AgGaI4O12 (P-1, no. 2) / r²SCAN+rVV10 / I 5p orbital occupancy per atom: 2.2 / centroid of the occupied I 5p PDOS (E_VBM = 0): -5.67 eV / O 2p orbital occupancy per atom: 4.9 / centroid of the occupied O 2p PDOS (E_VBM = 0): -3.01 eV
Ga2BaSiS6 (P1, no. 1) / DFT-r2SCAN / dE_g/dP: -86.5 meV/GPa / theoretical bandgap volume deformation potential αV: 3.13 eV / theoretical direct-gap volume deformation potential aV: 2.83 eV / hydrostatic bulk modulus: 36.2 GPa
Ag2TeO3 (C2/m, no. 12) / r²SCAN+rVV10 / conduction-band effective mass at 7° from [101]: 0.72 mₑ / me* at 24° from a: 1.1 mₑ / me* along b: 1.6 mₑ
C7H9NO2 (P-1, no. 2) / r²SCAN+rVV10 / energy offset between the first and second valence bands: 0.06 eV
Ir3Mg (Imm2, no. 44) / DFT-r2SCAN / Re εr at 633 nm wavelength: -5.9 / ε2 at 633 nm: 30
Sc6In2O (Fm-3m) / DFT-r2SCAN / volume magnetization μ0M: 0.24 T / electron spin polarisation at εF: 74 %
Ba2Zn2P2O11Te (P21/c, no. 14) / DFT-r2SCAN / Te 5s orbital occupancy per atom: 1.3 / centroid of the occupied Te 5s PDOS (E_VBM = 0): -7.69 eV / Te 5p orbital occupancy per atom: 1.9 / centroid of the occupied Te 5p PDOS (E_VBM = 0): -3.83 eV / O 2p orbital occupancy per atom: 5.2 / centroid of the occupied O 2p PDOS (E_VBM = 0): -2.66 eV
VNaCs2Cl6 (Fm-3m, no. 225) / r²SCAN+U+rVV10 shifted to the HSE06 gap / photon energy at which the direct absorption coefficient reaches 10 μm⁻¹: 4.54 eV / direct-transition absorption coefficient α(589 nm): 0.00 per μm / ideal solar cell efficiency for a 0.5 μm thick absorber with direct absorption only: 1.1 %
Sr2Ir3Sn (R-3m) / DFT-r2SCAN / absorptive part of the interband relative permittivity at 3 eV: 7.1 / absorptive part of the interband relative permittivity at 5 eV: 6.1
ScCuCsF6 (Imma, no. 74) / r²SCAN+U / ΔEf: -3.24 eV atom⁻¹
sillenite-type CrBi12O20 / r²SCAN+U / volume magnetization μ0M: 0.044 T
BeZn3Te4 (I-42m, no. 121) / GW (G₀W₀@r²SCAN) / theoretical direct gap Eg^dir: 3.10 eV / Z(VBM): 0.79 / renormalisation factor Z at the conduction-band minimum: 0.80 / theoretical Eg^SOC: 2.82 eV / theoretical direct band gap with SOC: 2.82 eV
Mg17AuAl11 (Cm) / DFT-r2SCAN / theoretical Eg^SOC: 0.00 eV
ZrNiGe (P21/m) / DFT-r2SCAN / average volume per atom: 15.5 Å3/atom
Zn4Au3PdLa2 (P-4m2, no. 115) / DFT-r2SCAN / colour parameter L*: 81 / color coordinate a*: 0.00 / color parameter b*: 1 / C* value in CIELAB color space: 1
Ta4C3 (R3m, no. 160) / DFT-r2SCAN / ΔEf: -0.66 eV atom⁻¹
Sr2GeCl6 (P21/c, no. 14) / r²SCAN+rVV10 / Ge–Cl nearest-neighbor distance: 2.61 Å / Sr–Cl nearest-neighbor distance: 2.91 Å
Rh6TaTi (P4/mmm, no. 123) / DFT-r2SCAN / colour parameter L*: 83 / color coordinate a*: 3 / color parameter b*: -1 / C* value in CIELAB color space: 3
Zr2CoAu (Amm2) / DFT-r2SCAN / Co-site μ_spin magnitude (incl. SOC): 1.25 Bohr magnetons
Al5Fe3O12 (C2/m, no. 12) / DFT-HSE06 / maximum magnitude of the atomic-sphere moment μ(Fe): 3.81 Bohr magnetons / maximum magnitude of the atomic-sphere moment μ(O): 0.24 Bohr magnetons
PmO2H (P21/m, no. 11) / r²SCAN shifted to the HSE06 gap (remark: 4f levels left out) / photon energy at which the direct absorption coefficient reaches 1 μm⁻¹: 5.92 eV / theoretical offset of the absorption onset above the band gap: 0.50 eV / photon energy at which the direct absorption coefficient reaches 10 μm⁻¹: 6.24 eV / direct-transition absorption coefficient α(589 nm): 0.00 per μm / ideal solar cell efficiency for a 0.5 μm thick absorber with direct absorption only: 0.0 %
ordered Ba0.5Sr0.5RuO4 (R-3, no. 148) / DFT-r2SCAN / ΔEf: -1.73 eV atom⁻¹
BiY6Sb3Te2 (C2/m, no. 12) / r²SCAN+rVV10 / mean Bader charge on yttrium atoms: 1.71 e / mean Bader charge on bismuth atoms: -1.73 e / mean Bader charge on antimony atoms: -1.85 e / mean Bader charge on tellurium atoms: -1.48 e
CoRbCs2F6 (Immm, no. 71) / r²SCAN+U / m*_DOS (electrons): 20 mₑ / effective conduction band density of states (300 K): 2.3e+21 per cm³ / E(next same-spin CB) − E(lowest CB): 0.19 eV / valence band DOS mass: 25 mₑ / effective density of states at the valence band edge at 300 K: 3.1e+21 per cm³ / ΔE to next VB (same spin): 0.04 eV
ZnVSiO5 (P-1) / r²SCAN+U / ΔEf: -2.49 eV atom⁻¹
Rb6Te2O9 (C2/c, no. 15) / DFT-r2SCAN / theoretical direct gap Eg^dir: 1.56 eV / theoretical Eg^SOC: 1.57 eV
C24H30Cl2N6Pd (P-1, no. 2) / r²SCAN+rVV10 / E_hull: 188 meV atom⁻¹ / cohesive energy Ec: 4.71 eV atom⁻¹ / ρ: 1.59 g/cc
K3H2Br (P-3m1, no. 164) / r²SCAN+rVV10 / K 3p orbital occupancy per atom: 6.0 / centroid of the occupied K 3p PDOS (E_VBM = 0): -12.73 eV / H 1s orbital occupancy per atom: 1.6 / centroid of the occupied H 1s PDOS (E_VBM = 0): -0.15 eV / Br 4p orbital occupancy per atom: 5.8 / centroid of the occupied Br 4p PDOS (E_VBM = 0): -1.72 eV
AuSn3P2 (I4/mmm) / DFT-r2SCAN / worst-axis ρ0λ: 14.4 ×10⁻¹⁶ Ω m²
C9H7BrN2O4 (P21, no. 4) / r²SCAN+rVV10 / E_hull: 386 meV atom⁻¹ / cohesive energy Ec: 4.93 eV atom⁻¹ / ρ: 1.96 g/cc
Sn4Au7Ca3 (Imm2, no. 44) / DFT-r2SCAN / partial DOS of Ca 3d states at EF per eV and Ca atom: 0.34 / partial DOS of Au 5d states at EF per eV and Au atom: 0.091 / partial DOS of Sn 5s states at EF per eV and Sn atom: 0.059 / partial DOS of Sn 5p states at EF per eV and Sn atom: 0.43
PdCuNa2Br6 (P21/c, no. 14) / r²SCAN+U+rVV10 / ΔEf: -0.94 eV atom⁻¹